With r2SCAN meta-GGA, we obtain for C substituting for O (C_O) in α-quartz SiO2 (energetically preferred configuration in each charge state) (remark: not checked against measurements) a lowest eigenvalue of the elastic dipole tensor in charge state -2, with the Fermi level at the VBM (positive for lattice expansion) of -3.1 eV, a median eigenvalue of Pij for q = -2 and EF = Ev (positive = lattice expansion) of 1.6 eV and a maximum principal elastic dipole, charge -2, EF − E_VBM = 0 (positive for expansion) of 5.1 eV.
With HSE06 hybrid DFT, we obtain for interstitial H in α-Al2O3 (R-3c) (in its lowest form at each charge) (remark: not checked against measurements) a lowest eigenvalue of the elastic dipole tensor in charge state -1, with the Fermi level at the VBM (positive for lattice expansion) of -6.3 eV, a median eigenvalue of Pij for q = -1 and EF = Ev (positive = lattice expansion) of 16.5 eV and a maximum principal elastic dipole, charge -1, EF − E_VBM = 0 (positive for expansion) of 16.5 eV.
With r2SCAN meta-GGA, we obtain for N on Si's site next to interstitial C in diamond cubic Si (Fd-3m) (in its lowest form at each charge) a lowest eigenvalue of the elastic dipole tensor in charge state -1, with the Fermi level at the VBM (positive for lattice expansion) of -23.7 eV, a median eigenvalue of Pij for q = -1 and EF = Ev (positive = lattice expansion) of -14.0 eV and a maximum principal elastic dipole, charge -1, EF − E_VBM = 0 (positive for expansion) of -3.4 eV.
Calculations on a defect pair of Li substituting for Al and Ti substituting for Al (Li_Al–Ti_Al) in 2H-AlN (energetically preferred configuration in each charge state) with DD-r²SCAN (remark: not checked against measurements) yield a P_min (q = 0), lowest principal value of the elastic dipole tensor Pij (P > 0 for expansion) of 3.0 eV, a second-largest principal component of the elastic dipole tensor for charge state 0 (positive if the defect expands the lattice) of 11.3 eV and a largest principal value of the elastic dipole tensor in charge state 0 (positive for lattice expansion) of 11.4 eV.
Calculations on Au substituting for Ga (Au_Ga) in monoclinic Ga2O3 (energetically preferred configuration in each charge state) with HSE06 hybrid DFT (remark: the supercell may bias an open shell's anisotropy; not checked against measurements) yield a lowest eigenvalue of the elastic dipole tensor in charge state +1, with the Fermi level at the VBM (positive for lattice expansion) of 3.7 eV, a median eigenvalue of Pij for q = +1 and EF = Ev (positive = lattice expansion) of 5.6 eV and a maximum principal elastic dipole, charge +1, EF − E_VBM = 0 (positive for expansion) of 12.0 eV.
With DD-r²SCAN, we obtain for a defect pair of C substituting for O and F substituting for O (C_O–F_O) in ferroelectric orthorhombic HfO2 (energetically preferred configuration in each charge state) (remark: not checked against measurements) a lowest eigenvalue of the elastic dipole tensor in charge state -1, with the Fermi level at the VBM (positive for lattice expansion) of 4.0 eV, a median eigenvalue of Pij for q = -1 and EF = Ev (positive = lattice expansion) of 13.5 eV and a maximum principal elastic dipole, charge -1, EF − E_VBM = 0 (positive for expansion) of 15.3 eV.
Calculations on Si on Nb's site next to a vacancy of Nb in Nb (Im-3m) (in the lowest form on its migration path) with GGA-PBEsol (remark: this method missed its lab check) yield a lowest eigenvalue of the elastic dipole tensor (positive for lattice expansion) of -16.5 eV, an intermediate eigenvalue of the elastic dipole tensor (positive for lattice expansion) of -16.5 eV and a P1 (elastic dipole principal values ordered P1 ≥ P2 ≥ P3, positive for dilatation of the crystal) of -13.2 eV.
Calculations on a vacancy of Si in zinc-blende SiGe (F-43m) (an ordered alloy, in its lowest form at each charge) with r2SCAN meta-GGA (remark: the spin is unsure; not checked against measurements) yield a P_min (q = 0), lowest principal value of the elastic dipole tensor Pij (P > 0 for expansion) of -13.4 eV, a second-largest principal component of the elastic dipole tensor for charge state 0 (positive if the defect expands the lattice) of -13.4 eV and a largest principal value of the elastic dipole tensor in charge state 0 (positive for lattice expansion) of 1.9 eV.
With HSE06 hybrid DFT, we obtain for a defect pair of Fe substituting for In and an In-site vacancy (Fe_In–V_In) in cubic In2O3 (ground-state configuration along the migration path) (remark: a rival form or path lies close; the supercell may bias an open shell's anisotropy; not checked against measurements) a lowest eigenvalue of the elastic dipole tensor in charge state -3, with the Fermi level at the VBM (positive for lattice expansion) of 1.0 eV, a median eigenvalue of Pij for q = -3 and EF = Ev (positive = lattice expansion) of 1.5 eV and a maximum principal elastic dipole, charge -3, EF − E_VBM = 0 (positive for expansion) of 7.0 eV.
With r2SCAN meta-GGA, we obtain for Mg on C's site in C (Fd-3m) (in its lowest form at each charge) a lowest eigenvalue of the elastic dipole tensor in charge state -1, with the Fermi level at the VBM (positive for lattice expansion) of 25.7 eV, a median eigenvalue of Pij for q = -1 and EF = Ev (positive = lattice expansion) of 33.8 eV and a maximum principal elastic dipole, charge -1, EF − E_VBM = 0 (positive for expansion) of 33.8 eV.
Calculations on a defect pair of Al substituting for Si and interstitial O (Al_Si–O_i) in beta-Si3N4 (P6_3/m) (energetically preferred configuration in each charge state) with DD-r²SCAN (remark: the supercell may bias an open shell's anisotropy; not checked against measurements) yield a P_min (q = 0), lowest principal value of the elastic dipole tensor Pij (P > 0 for expansion) of 9.2 eV, a second-largest principal component of the elastic dipole tensor for charge state 0 (positive if the defect expands the lattice) of 10.7 eV and a largest principal value of the elastic dipole tensor in charge state 0 (positive for lattice expansion) of 14.2 eV.
With r2SCAN meta-GGA, we obtain for Rh substituting for Ga (Rh_Ga) in InGaZnO4 (P2/m) (chemically ordered cations, lowest-energy relaxed structure in each charge state) (remark: the supercell may bias an open shell's anisotropy; not checked against measurements) a P_min (q = 0), lowest principal value of the elastic dipole tensor Pij (P > 0 for expansion) of 3.9 eV, a second-largest principal component of the elastic dipole tensor for charge state 0 (positive if the defect expands the lattice) of 6.1 eV and a largest principal value of the elastic dipole tensor in charge state 0 (positive for lattice expansion) of 7.0 eV.
Calculations on Co on Si's site in Si2N2O (Cmc21) (in its lowest form at each charge) with r2SCAN meta-GGA (remark: the supercell may bias an open shell's anisotropy; not checked against measurements) yield a P_min (q = 0), lowest principal value of the elastic dipole tensor Pij (P > 0 for expansion) of 3.9 eV, a second-largest principal component of the elastic dipole tensor for charge state 0 (positive if the defect expands the lattice) of 6.9 eV and a largest principal value of the elastic dipole tensor in charge state 0 (positive for lattice expansion) of 7.4 eV.
With r2SCAN meta-GGA, we obtain for Nb on Al's site in theta-CuAl2 (I4/mcm) (remark: not checked against measurements) a lowest eigenvalue of the elastic dipole tensor (positive for lattice expansion) of -1.7 eV, an intermediate eigenvalue of the elastic dipole tensor (positive for lattice expansion) of 0.7 eV and a P1 (elastic dipole principal values ordered P1 ≥ P2 ≥ P3, positive for dilatation of the crystal) of 5.0 eV.
With HSE06 hybrid DFT, we obtain for F substituting for O (F_O) in HfZrO4 (Pc) (ordered alloy, ground-state structure in each charge state) (remark: the supercell may bias an open shell's anisotropy; not checked against measurements) a P_min (q = 0), lowest principal value of the elastic dipole tensor Pij (P > 0 for expansion) of 0.7 eV, a second-largest principal component of the elastic dipole tensor for charge state 0 (positive if the defect expands the lattice) of 3.2 eV and a largest principal value of the elastic dipole tensor in charge state 0 (positive for lattice expansion) of 8.2 eV.
Calculations on O on P's site next to P on In's site in zinc-blende InP (F-43m) (in its lowest form at each charge) with DD-r²SCAN yield a lowest eigenvalue of the elastic dipole tensor in charge state +3, with the Fermi level at the VBM (positive for lattice expansion) of -1.2 eV, a median eigenvalue of Pij for q = +3 and EF = Ev (positive = lattice expansion) of -1.2 eV and a maximum principal elastic dipole, charge +3, EF − E_VBM = 0 (positive for expansion) of 5.7 eV.
Calculations on interstitial B (B_i) in zinc blende GaAs (F-43m) (ground-state configuration along the migration path) with GGA-PBEsol (remark: a rival form or path lies close; the same calculation in r2SCAN missed its lab check) yield a lowest eigenvalue of the elastic dipole tensor in charge state +1, with the Fermi level at the VBM (positive for lattice expansion) of 1.3 eV, a median eigenvalue of Pij for q = +1 and EF = Ev (positive = lattice expansion) of 7.3 eV and a maximum principal elastic dipole, charge +1, EF − E_VBM = 0 (positive for expansion) of 15.3 eV.
Calculations on Ni on La's site in hexagonal La2O3 (P-3m1) (in its lowest form at each charge) with HSE06 hybrid DFT (remark: the supercell may bias an open shell's anisotropy; not checked against measurements) yield a lowest eigenvalue of the elastic dipole tensor in charge state -2, with the Fermi level at the VBM (positive for lattice expansion) of 0.7 eV, a median eigenvalue of Pij for q = -2 and EF = Ev (positive = lattice expansion) of 7.0 eV and a maximum principal elastic dipole, charge -2, EF − E_VBM = 0 (positive for expansion) of 8.1 eV.
With r2SCAN meta-GGA, we obtain for P substituting for O (P_O) in B4 ZnO (energetically preferred configuration in each charge state) (remark: not checked against measurements) a P_min (q = 0), lowest principal value of the elastic dipole tensor Pij (P > 0 for expansion) of 10.3 eV, a second-largest principal component of the elastic dipole tensor for charge state 0 (positive if the defect expands the lattice) of 13.1 eV and a largest principal value of the elastic dipole tensor in charge state 0 (positive for lattice expansion) of 13.2 eV.
Calculations on Al substituting for Zr (Al_Zr) in baddeleyite (ZrO2) (energetically preferred configuration in each charge state) with HSE06 hybrid DFT (remark: not checked against measurements) yield a lowest eigenvalue of the elastic dipole tensor in charge state -1, with the Fermi level at the VBM (positive for lattice expansion) of -14.4 eV, a median eigenvalue of Pij for q = -1 and EF = Ev (positive = lattice expansion) of -6.3 eV and a maximum principal elastic dipole, charge -1, EF − E_VBM = 0 (positive for expansion) of -1.9 eV.
With r2SCAN meta-GGA, we obtain for a defect pair of substitutional Cu and a Rh vacancy (Cu_Rh–V_Rh) in face-centered cubic Rh (ground-state configuration along the migration path) (remark: a rival form or path lies close; the same calculation in PBEsol missed its lab check) a lowest eigenvalue of the elastic dipole tensor (positive for lattice expansion) of -11.5 eV, an intermediate eigenvalue of the elastic dipole tensor (positive for lattice expansion) of -11.0 eV and a P1 (elastic dipole principal values ordered P1 ≥ P2 ≥ P3, positive for dilatation of the crystal) of -10.3 eV.
With DD-r²SCAN, we obtain for a vacancy of As next to a vacancy of B in cubic BAs (F-43m) (in its lowest form at each charge) (remark: not checked against measurements) a P_min (q = 0), lowest principal value of the elastic dipole tensor Pij (P > 0 for expansion) of -6.2 eV, a second-largest principal component of the elastic dipole tensor for charge state 0 (positive if the defect expands the lattice) of -5.6 eV and a largest principal value of the elastic dipole tensor in charge state 0 (positive for lattice expansion) of 1.5 eV.
Calculations on interstitial B in hcp Ru (P63/mmc) (in the lowest form on its migration path) with GGA-PBEsol (remark: this method missed its lab check) yield a lowest eigenvalue of the elastic dipole tensor (positive for lattice expansion) of 18.0 eV, an intermediate eigenvalue of the elastic dipole tensor (positive for lattice expansion) of 18.0 eV and a P1 (elastic dipole principal values ordered P1 ≥ P2 ≥ P3, positive for dilatation of the crystal) of 19.9 eV.
With r2SCAN meta-GGA, we obtain for Si on Ge's site in rutile GeO2 (P42/mnm) (in its lowest form at each charge) (remark: not checked against measurements) a P_min (q = 0), lowest principal value of the elastic dipole tensor Pij (P > 0 for expansion) of -10.1 eV, a second-largest principal component of the elastic dipole tensor for charge state 0 (positive if the defect expands the lattice) of -7.2 eV and a largest principal value of the elastic dipole tensor in charge state 0 (positive for lattice expansion) of -5.8 eV.